DFT results

| compound | space group | functional | result |
|---|---|---|---|
| SrCoRuP2 | I-4m2, #119 | DFT-r2SCAN | formation energy from the elements -0.93 eV atom⁻¹ |
| ZrIr6Al5 | Cmmm | DFT-r2SCAN | Drude plasma energy ħΩ_p 4.62 eV; Fermi-surface rms average of vF 7.00 ×10⁵ m/s; ρ·λ 16.6 ×10⁻¹⁶ Ω m²; minimum unscreened plasma frequency 3.33 eV; maximum plasma energy ħω_p 6.27 eV; ρ0λ along the best axis 8.56 ×10⁻¹⁶ Ω m² |
| Ca2MgPd4Si3 | P-4m2, #115 | DFT-r2SCAN | atomic volume 18.1 Å³/atom |
| NiCr5S8 | P2/m, #10 | DFT-r2SCAN | total magnetic moment per atom 1.00 Bohr magnetons per atom |